Simulation summary

We ran hybrid DFT (HSE06) on a Si dangling bond (backed by two C and one N) with added H near the interface of nitrided SiO2 on 4H-SiC(11-20) (0.7 Å into the 4H-SiC from interface 1) (remark: one site in one model; a lower structure may be missing; this method missed its lab check) and found that its binding energy (positive if bound) relative to interstitial H 6.8 Å into the 4H-SiC (Fermi level at the VBM of 4H-SiC) is 0.91 eV, its binding energy (positive if bound) relative to interstitial H 6.8 Å into the 4H-SiC (Fermi level at mid-gap of 4H-SiC) is 3.87 eV and its binding energy (positive if bound) relative to interstitial H 6.8 Å into the 4H-SiC (Fermi level at the CBM of 4H-SiC) is 2.39 eV.